Simulation summary

NaDy(SO4)2·H2O [P3121]
functional: r2SCAN meta-GGA
electron mass m* in the basal (ab) plane: 0.57 mₑ
conduction-band effective mass along c: 0.54 mₑ

layered perovskite KLaTiO4
functional: r2SCAN meta-GGA
electron mass m* in the basal (ab) plane: 0.61 mₑ

rhombohedral Cs3Tl3CdBr8 [R-3m]
functional: r2SCAN+rVV10
electron mass m* in the basal (ab) plane: 0.80 mₑ
conduction-band effective mass along c: 0.85 mₑ

monoclinic NH4Li(H2PO4)2 [P2_1/c]
functional: r2SCAN+rVV10
electron effective mass along [010]: 0.51 mₑ
effective mass of electrons in the plane perpendicular to that direction: 0.53 mₑ

monoclinic Ca2NiIrO6 [C2/m]
functional: r2SCAN+U
electron effective mass along [010]: 0.87 mₑ
me* along a: 8.4 mₑ

monoclinic Na3H2F [C2/c]
functional: r2SCAN meta-GGA
CB effective mass me* at 8° from the a* direction: 0.53 mₑ
electron effective mass along [010]: 0.60 mₑ
electron effective mass at 8° from the c axis: 0.77 mₑ

triclinic NH4SmHP3O10 [P-1]
functional: r2SCAN+rVV10
electron effective mass at 9° from the normal to the ab plane: 0.50 mₑ
me* at 9° from b: 0.53 mₑ
effective electron mass at 11° to the a direction: 0.60 mₑ

monoclinic V3O7(OH) [P2_1/m]
functional: r2SCAN+rVV10
electron effective mass along [010]: 1.0 mₑ
CB effective mass me* at 2° from the a* direction: 18 mₑ
electron effective mass at 2° from the c axis: 35 mₑ